First-principles data

transition-state theory on rev-vdW-DF2//r²SCAN+rVV10 gives the reaction O-H* + Ti(NMe2)4 → O-Ti(NMe2)3* + HNMe2 (Ti(NMe2)4 = tetrakis(dimethylamido)titanium) on amorphous Al2O3 with 7.2×10¹⁴ OH/cm² (10 Pa gas pressure, 1.11 nm² cell) (remark: this method missed its lab check on sticking probabilities; one patch of a glass that a learned potential made; other bonds change too; the slab has a lower form) a log10 of the net rate per site in s⁻¹ at 150 °C, ignoring competing reactions of 4.0, a log10 of the net rate per site in s⁻¹ at 250 °C, ignoring competing reactions of 2.3, a log10 of the net rate per site in s⁻¹ at 350 °C, ignoring competing reactions of 0.8 and a log10 of the net rate per site in s⁻¹ at 450 °C, ignoring competing reactions of -0.2.
transition-state theory on rev-vdW-DF2//r²SCAN+rVV10 predicts that the reaction N-H* + Si(nPr)(OMe)3 → N-Si(nPr)(OMe)2* + MeOH (Si(nPr)(OMe)3 = trimethoxy(propyl)silane) on a-Si3N4 surface bearing 4.3 NH2 groups and 4.3 NH groups per nm² (10 Pa gas pressure, 1.16 nm² cell) (remark: this method missed its lab check on sticking probabilities; its edge-sharing tetrahedra may be unusually reactive; one patch of a glass that a learned potential made; the slab has a lower form) has a log10 of the net rate per site in s⁻¹ at 150 °C, ignoring competing reactions of -10.6, a log10 of the net rate per site in s⁻¹ at 250 °C, ignoring competing reactions of -9.5, a log10 of the net rate per site in s⁻¹ at 350 °C, ignoring competing reactions of -8.7 and a log10 of the net rate per site in s⁻¹ at 450 °C, ignoring competing reactions of -8.1.
transition-state theory on rev-vdW-DF2//r²SCAN+rVV10 predicts that the reaction [C2H3O2]* + Ru(chd)(CO)3 → [C2H3O2]Ru(chd)(CO)2* + CO (Ru(chd)(CO)3 = tricarbonyl(1,3-cyclohexadiene)ruthenium) at a full inhibitor layer of acetic acid (bound by AcOH + OH* → C2H3O2* + H2O; 3.4 per nm²) on amorphous SiO2 with 4.1×10¹⁴ OH/cm² (10 Pa gas pressure, 1.45 nm² cell) (remark: not checked against measurements; from a constrained structure, not a true saddle; one patch of a glass that a learned potential made; the slab has a lower form; with estimated vibrations) has a log10 of the net rate per site in s⁻¹ at 150 °C, ignoring competing reactions of -14.4, a log10 of the net rate per site in s⁻¹ at 250 °C, ignoring competing reactions of -11.7 and a log10 of the net rate per site in s⁻¹ at 350 °C, ignoring competing reactions of -9.9.
transition-state theory on optB88-vdW//r²SCAN+rVV10 predicts that the reaction MoO2Cl2 → MoO2Cl* + Cl* at a full inhibitor layer of butyl(dimethylamino)dimethylsilane (bound by SiMe2(nBu)(NMe2) → SiC8H20N* + ½ H2; 2.0 per nm²) on bare Mo(110) (1.54 nm² cell, gas at 10 Pa) (remark: not checked against measurements; an upper limit; the adsorbed precursor is ionized, so this holds only at about one per cell; the inhibitors move aside, over an unknown barrier; with estimated vibrations) has a log10 of the net rate per site in s⁻¹ at 250 °C, ignoring competing reactions of 4.2, a log10 of the net rate per site in s⁻¹ at 400 °C, ignoring competing reactions of 4.2 and a log10 of the net rate per site in s⁻¹ at 550 °C, ignoring competing reactions of 4.1.
transition-state theory on r²SCAN+rVV10 predicts that the reaction [C6H13S]* + Hf(NMe2)4 → NMe2* + [C6H13S]Hf(NMe2)3 (Hf(NMe2)4 = tetrakis(dimethylamido)hafnium) at a full inhibitor layer of hexanethiol (bound by HexSH + OH* → C6H13S* + H2O; 4.2 per nm²) on amorphous HfO2 with 6.7×10¹⁴ OH/cm² (10 Pa gas pressure, 1.19 nm² cell) (remark: not checked against measurements; from a constrained structure, not a true saddle; in the adsorbed product the ligand only bridges to the surface; one patch of a glass that a learned potential made; the constraint may raise the top; the products lie above the transition state; the separated products may be too high; with estimated vibrations) has a log10 of the net rate per site in s⁻¹ at 150 °C, ignoring competing reactions of -24.3, a log10 of the net rate per site in s⁻¹ at 250 °C, ignoring competing reactions of -21.2 and a log10 of the net rate per site in s⁻¹ at 350 °C, ignoring competing reactions of -19.1.
transition-state theory on optB88-vdW//r²SCAN+rVV10 predicts that the reaction [C4H10N]* + MoO2Cl2 → Cl* + [C4H10N]MoO2Cl* at a full inhibitor layer of butylamine (bound by BuNH2 → C4H10N* + ½ H2; 5.6 per nm²) on bare TiN(100) (1.78 nm² cell, gas at 10 Pa) (remark: not checked against measurements; from a constrained structure, not a true saddle; the top may be a constrained point on the way into the layer; with estimated vibrations) has a log10 of the net rate per site in s⁻¹ at 250 °C, ignoring competing reactions of 0.4, a log10 of the net rate per site in s⁻¹ at 400 °C, ignoring competing reactions of 0.2 and a log10 of the net rate per site in s⁻¹ at 550 °C, ignoring competing reactions of 0.1.
transition-state theory on r²SCAN+rVV10 predicts that the reaction O-H* + Si3H8 → O-SiH(SiH3)2* + H2 on a-Si2N2O surface with 1.7 NH2 nm⁻², 3.4 OH nm⁻² and 3.4 NH nm⁻² (10 Pa gas pressure, 1.18 nm² cell) (remark: this method missed its lab check on sticking probabilities; its edge-sharing tetrahedra may be unusually reactive; one patch of a glass that a learned potential made; the slab has a lower form) has a log10 of the net rate per site in s⁻¹ at 150 °C, ignoring competing reactions of -10.7, a log10 of the net rate per site in s⁻¹ at 250 °C, ignoring competing reactions of -8.8, a log10 of the net rate per site in s⁻¹ at 350 °C, ignoring competing reactions of -7.5 and a log10 of the net rate per site in s⁻¹ at 450 °C, ignoring competing reactions of -6.5.
transition-state theory on r²SCAN+rVV10 gives the reaction O-H* + CoCp2 → O-Co(C5H5)* + CpH (CoCp2 = bis(cyclopentadienyl)cobalt) on Cu2O(100) slab with 5.6 bridge-bonded OH per nm² (native Cu oxide model) (10 Pa gas pressure, 1.43 nm² cell) (remark: this method missed its lab check on sticking probabilities; a spin crossing wasn't calculated; its electronic state is in doubt) a log10 of the net rate per site in s⁻¹ at 150 °C, ignoring competing reactions of -5.6, a log10 of the net rate per site in s⁻¹ at 250 °C, ignoring competing reactions of -4.8, a log10 of the net rate per site in s⁻¹ at 350 °C, ignoring competing reactions of -4.2 and a log10 of the net rate per site in s⁻¹ at 450 °C, ignoring competing reactions of -3.7.